Calculated properties

B4 OZn, N-on-O substitution adjacent to a Cu-on-Zn substitution (N_O–Cu_Zn), charge +2, spin 1, about Cs symmetry, nucleus: Zn with 4 O at 1.92 to 2.11 Å, 2.72 Å from the atom with the most spin, mean of 2 alike; DD-PBE0 on HSE06 geometries (remark: the isotropic part lacks core polarization); a_iso(⁶⁷Zn): 2.48 MHz; ⁶⁷Zn anisotropic hyperfine constant b (A∥ = a + 2b): 0.65 MHz
hexagonal Zr (P63/mmc, No. 194), Ag interstitial (Ag_i); RPBE on r2SCAN geometries (remark: not checked against measurements); solution energy of Ag relative to bulk Ag: 2.47 eV
nitrogen incorporated in place of oxygen in an amorphous Ga-Zn-O network (Ga-to-Zn ratio of 1 to 1), O site, original bond lengths 1.79 Å (Ga), 1.90 Å (Zn), 1.95 Å (Zn); HSE06 (remark: a learned potential made the glass; not checked against measurements, and a related check on crystals missed; one site in one model); reaction energy for filling the oxygen vacancy with ½N2 (charge state 0 → -1, Fermi level at the CBM, negative if favorable): 0.08 eV; reaction energy for filling the oxygen vacancy with ½N2 (charge state +2 → -1, Fermi level at the CBM, negative if favorable): -1.74 eV
otherwise saturated Cl/Si(001)-(2×1) surface, reaction SiH2Br2(g) → SiH2Br* + Br* (dissociative adsorption) at the two atoms of one dimer (bare Si and bare Si), simulation cell of area 2.36 nm²; r2SCAN+rVV10; length of the new Si-Si bond in the product: 2.36 Å; post-reaction bond distance R(Br-Si) of the newly formed bond: 2.22 Å
free-standing (110) slab of nonpolar orthorhombic (Pbcn) HfO2 with 4 cation layers, reference cell for hkl: 4.9 × 5.7 × 5.2 Å, adsorbate loading per face: 2 H2O per 39 Å²; one-shot HSE06 on r2SCAN+rVV10 orbitals and geometries (remark: the same calculation in r2SCAN+rVV10 missed its lab check); surface energy per unit area (mean of both faces, relative to the crystal and free H2O at 0 K): -0.01 J m-2; ΔE per adsorbed H2O with respect to the clean film (negative when adsorption is favored): -1.814 eV
Ru deposition on the (10-15) face of Ru via thermal ALD half-cycles of Ru(acac)3 and HCOOH, doses: 10 Pa for 2 s then 100 Pa for 10 s, with 5 s purges, acac: acetylacetonate; a mean-field microkinetic model on rev-vdW-DF2 (worse than guessing on published processes) (remark: this model missed its lab check; every site acts as a step edge in the model; the precursor already loosens a ligand as it lands; the model has no sink for the precursor's carbon, so any that stays limits growth; no growth of Ru, with solid C favoured; that may be false, as this functional puts deposition too far uphill; not yet steady); net Ru loading per cycle at T = 100 °C: 0.089 atoms/nm²
the aqueous equilibrium [Ti(OH)4(H2O)2] + C6H6O3 ⇌ [Ti(C6H5O3)(OH)3(H2O)] + 2 H2O, ligand, in any protonation state: maltolate; ωB97M-V/SMD//B3LYP-D4 with 12 explicit outer waters plus a DLPNO-CCSD(T) correction found without them (remark: not checked against measurements, and ωB97M-V/SMD's mean absolute error on binding constants is 1.8 log units); log_10 K (25 °C): 12.5
adsorbate-free Pt(111), one impact of a neutral 14.3 eV Xe atom, incidence angle 45° from the surface normal, impact parameters 1.30 and 0.93 Å to two top-layer Pt atoms, slab at 0 K, at peak force on the projectile; r2SCAN (remark: not checked against measurements; one trajectory, not a mean); potential energy with respect to the substrate at rest and the projectile at infinite separation: 5.50 eV
Cu(111) (clean surface), isopropoxodimethylaluminium adsorbed on a full inhibitor layer of acetylacetone (enol) (bound by Hacac → C5H7O2* + ½ H2; 2.7 per nm²), 1.48 nm² surface unit cell, gas-phase pressure of 10 Pa; transition-state theory on r2SCAN+rVV10 (remark: not checked against measurements; the inhibitors move aside, over an unknown barrier; with estimated vibrations); log10 of the equilibrium fractional coverage by the intact molecule at 250 °C, ignoring reactions: -1.3
2H-MoTe2 (P63/mmc), Ge on Te's site; HSE06 (remark: a further charge may be stable); maximum stable charge state: 0.00 e
the gas-phase reaction Te(SMe)2 → Te(SMe) + SMe; r2SCAN-D4//PBE0-D3(BJ) (remark: not checked against measurements); bond dissociation enthalpy at 298 K: 199.4 kJ/mol
cubic AlRh (Pm-3m, No. 221), N substituting for Al in an off-center position; PBEsol + defect scattering theory (remark: not checked against measurements); residual resistivity per atomic percent in the dilute limit: 37.5 μΩ cm per at.%
O vacancy with added F near the amorphous HfO2/amorphous InGaZnO4 interface, d_int = 6.3 Å (in a-InGaZnO4, from interface #1); HISS (remark: one site in one model; shallow levels aren't counted); thermodynamically stable charge state for all Fermi levels in the gap of amorphous InGaZnO4: 1 e
H_i in a-In-Ga-Zn-O (In:Ga:Zn = 1:4:1), mean across sites, EF at CBM, reservoir ½H2; HSE06 (relaxed in HSE06) (remark: a learned potential made the glass; not checked against measurements; some of its traps are shallow in r2SCAN, and may ionise in a larger cell); energy of formation for charge state -1: 0.35 eV
Cu at the Σ3 (110) twist grain boundary in bcc Mo, 1.19 solute atoms per nm²; PBEsol (remark: the same calculation in r2SCAN missed its lab check); minimum segregation energy over all sites, relative to the most stable bulk Mo site (negative if bound): -0.25 eV
non-polar orthorhombic (Pbcn) HfO2 with Gd on 12.5% of the cation sites, Ti on 6.25% of the cation sites and compensating vacancies on 3.12% of the O sites, stress-free, one quasi-random Hf26Gd4Ti2O62 cell; r2SCAN+rVV10; effective coordination number of Gd: 5.9; mean bond length around Gd: 2.290 Å; effective coordination number of Hf: 5.6; mean bond length around Hf: 2.074 Å; effective coordination number of Ti: 4.5; mean bond length around Ti: 1.903 Å
Hacac adsorbed on Al/Ir-terminated IrAl(110), Hacac: acetylacetone (enol); optB88-vdW//rev-vdW-DF2 (remark: the same calculation in rev-vdW-DF2 missed its lab check); adsorption energy E_ads (negative = bound): -1.54 eV; ΔEf (vs. CH4(g), H2O(g), H2(g)): 3.69 eV
glassy In2O3, O atom (bonded to 4 In; 3.01 Å from the defect) at interstitial H (charge +1; as a hydroxyl; nearest metals In at 2.6 Å, In at 2.8 Å, In at 2.9 Å, In at 3.2 Å and In at 3.3 Å); LAK on r2SCAN geometries (remark: such values missed their lab check; a learned potential made the glass); nuclear quadrupole coupling constant C_Q of ¹⁷O: -2.30 MHz
orthorhombic Ca2MgPt2 (Immm, No. 71); r2SCAN + Boltzmann transport (remark: this method missed its lab check); ρa(673 K), phonon-limited: 18.7 uOhm cm; ρb(673 K), phonon-limited: 19.0 uOhm cm; electron-phonon resistivity at 673 K along [001]: 29.2 uOhm cm; average electrical resistivity over crystal directions at 673 K, phonon scattering only: 21.4 uOhm cm
amorphous oxide of In and Ga in the atomic ratio 1:1, In atom (bonded to 5 O; 2.97 Å from the defect) at interstitial H (charge -1; as H on metal; nearest metals In at 1.8 Å, Ga at 2.3 Å, Ga at 2.9 Å, In at 3.0 Å and Ga at 3.2 Å); LAK on r2SCAN geometries (remark: such values missed their lab check, which had only other elements; a learned potential made the glass; usually not the lowest form at this charge); ¹¹⁵In nuclear quadrupole coupling constant (C_Q): -216 MHz
gas-phase dissociation SiF3(NEt2) → SiF3 + NEt2; B2GP-PLYP-D3(BJ)//ωB97X-D3(BJ) (remark: not checked against measurements); 0 K bond dissociation energy: 4.50 eV
α-cristobalite SiO2(101) slab with single (Q3) silanols at a coverage of 4.9 nm⁻², Cl atom (in Cl3HTa; bonded to Ta; Cl-Ta 2.25 Å) of the adsorbed product of the step O-TaCl4* + SiH4 → O-TaHCl3* + SiH3Cl (earlier: TaCl5 binds at O-H and loses Cl as HCl), areal coverage of 0.61 per square nanometer; PBEsol ΔSCF on r2SCAN+rVV10 geometries (remark: its lab check passed, but had no case like this; the product may have lower forms); chlorine 2p3/2 ionisation energy referred to the adsorbate-free surface's vacuum level after calibration against a single measured line: 205.65 eV
low-k organosilicate glass (SiCOH) with a 1:1 CH3:Si ratio (Si22C22O33H66 supercell), one Xe atom, transition-state structure in one cell's limiting constriction, whose centre lies 1.53 Å from the nearest atom of the undistorted network, shortest contact 2.87 Å from guest Xe to host H; r2SCAN+rVV10 (remark: the glass is a bond-switching model; what the saddle joins is unconfirmed; one of the path's saddles is unconfirmed, so the barrier may be too low; a lower path may be missing; the top is approximate, as no saddle converged); net Bader charge of the xenon atom: 0.04 e; Δr_max of the host atoms: 1.41 Å; deformation energy of the glass: 0.50 eV
reaction Ti(C6H6)* → Ti(cyclo[CCHCHCHCHCH])* + H* on Si-terminated TiSi(210) (axes b < c < a); RPBE//rev-vdW-DF2 (remark: the barrier may be too low, as DFT didn't follow the whole path); transition-state energy relative to the adsorbed reactant: 1.15 eV